DFT results

compound; space group; functional; result
LiLaSe2; R-3m; r2SCAN+rVV10 shifted to the HSE06 gap; "RI (long-wavelength limit) 2.47; clamped-ion dielectric permittivity ε(∞) 6.10; n(589 nm) 2.66; long-wavelength Δn 0.089; optical birefringence at 589 nm 0.099; threshold energy for direct absorption of 1 per micrometer 3.21 eV"
CaSi(PO4)2; C2/m; r2SCAN shifted to the HSE06 gap; "RI (long-wavelength limit) 1.64; clamped-ion dielectric permittivity ε(∞) 2.70; n(589 nm) 1.65; long-wavelength Δn 0.029; optical birefringence at 589 nm 0.030; ν_d 87"